crystal & symmetry & system & functional & result \\
\hline
GdTiTaO₆ (gadolinium titanium tantalate) & P2₁2₁2₁ & - & r²SCAN & mean surface energy of the equilibrium shape 1.19 J/m²; share of the equilibrium shape on its main form of face 43 %; flatness of the equilibrium shape 1.07; elongation of the equilibrium shape 1.05; sphericity of the equilibrium shape 0.90; formation energy of a 5 nm particle -3.340 eV per atom \\
Zn₃Ge₇P₆ & I-43m & - & r²SCAN & mean surface energy of the equilibrium shape 0.98 J/m²; flatness of the equilibrium shape 1; elongation of the equilibrium shape 1; sphericity of the equilibrium shape 0.97; formation energy of a 5 nm particle -0.054 eV per atom \\
Nb₅Tl₂Te₂ & P4/mmm & - & GGA-PBEsol & mean surface energy of the equilibrium shape 0.42 J/m²; share of the equilibrium shape on its main form of face 73 %; flatness of the equilibrium shape 5.14; elongation of the equilibrium shape 1; sphericity of the equilibrium shape 0.59; formation energy of a 5 nm particle -0.048 eV per atom \\
Y2HfN2Se2 & I41/acd & face: (0 0 1) & r²SCAN & mean surface energy of the equilibrium shape 0.44 J/m²; share of the equilibrium shape on its main form of face 70 %; flatness of the equilibrium shape 4.25; elongation of the equilibrium shape 1; sphericity of the equilibrium shape 0.64; formation energy of a 5 nm particle -1.916 eV per atom \\
Ca2GeS3 & P-3m1 & - & r2SCAN+rVV10 & mean surface energy of the equilibrium shape 0.43 J/m²; share of the equilibrium shape on its main form of face 47 %; flatness of the equilibrium shape 1.77; elongation of the equilibrium shape 1; sphericity of the equilibrium shape 0.83; formation energy of a 5 nm particle -1.584 eV per atom \\
K₂ZnSiSe₄ & I-42m & - & r2SCAN+rVV10 & mean surface energy of the equilibrium shape 0.40 J/m²; share of the equilibrium shape on its main form of face 44 %; flatness of the equilibrium shape 1; elongation of the equilibrium shape 1.61; sphericity of the equilibrium shape 0.92; formation energy of a 5 nm particle -0.966 eV per atom \\
Ti₄Cd₂C₃ & P-3m1 & - & r²SCAN & mean surface energy of the equilibrium shape 1.36 J/m²; share of the equilibrium shape on its main form of face 47 %; flatness of the equilibrium shape 1.75; elongation of the equilibrium shape 1; sphericity of the equilibrium shape 0.82; formation energy of a 5 nm particle -0.587 eV per atom \\
K₂WMo₂O₁₀ & P2₁2₁2₁ & - & r2SCAN+U+rVV10 & mean surface energy of the equilibrium shape 0.39 J/m²; share of the equilibrium shape on its main form of face 63 %; flatness of the equilibrium shape 1.25; elongation of the equilibrium shape 1.86; sphericity of the equilibrium shape 0.84; formation energy of a 5 nm particle -2.070 eV per atom \\
Zr4TlB7 & P-6m2 & face: (1 1 0) & r²SCAN & mean surface energy of the equilibrium shape 0.92 J/m²; share of the equilibrium shape on its main form of face 77 %; elongation of the equilibrium shape 1 \\
EuThSe2 & R-3m & - & r²SCAN & mean surface energy of the equilibrium shape 0.51 J/m²; share of the equilibrium shape on its main form of face 100 %; flatness of the equilibrium shape 1; elongation of the equilibrium shape 1.05; sphericity of the equilibrium shape 0.81; formation energy of a 5 nm particle -1.849 eV per atom \\
CaHg₂O₂ & Cmc2₁ & - & r²SCAN & mean surface energy of the equilibrium shape 0.55 J/m²; share of the equilibrium shape on its main form of face 46 %; flatness of the equilibrium shape 1.1 \\
KAlTa₄Te₄ & P4/m & - & r2SCAN+rVV10 & mean surface energy of the equilibrium shape 0.18 J/m²; share of the equilibrium shape on its main form of face 92 %; flatness of the equilibrium shape 1; elongation of the equilibrium shape 6.5; sphericity of the equilibrium shape 0.61; formation energy of a 5 nm particle -0.460 eV per atom \\